Calculated properties

Q: What does r2SCAN ΔSCF on r2SCAN+rVV10 geometries give for a C atom (in C8H20N2OTa; bonded to 3 H and C; C-C 1.52 Å; one of 2 alike) of the adsorbed product of the step O-Ta(NtBu)(NEt2)2* + H2O → O-Ta(NtBu)(NEt2)(OH)* + HNEt2 (earlier: Ta(NtBu)(NEt2)3 binds at O-H and loses NEt2 as HNEt2) on hydroxylated m-HfO2(-111) slab with 2.3 singly coordinated and 2.3 bridge-bonded OH groups per nm² of surface (surface coverage 0.76 nm⁻²) (remark: its lab check passed, but had no case like this; the product may have lower forms)?
A: The C 1s binding energy (referenced to the vacuum level of the adsorbate-free surface, calibrated to one measured line) is 290.22 eV.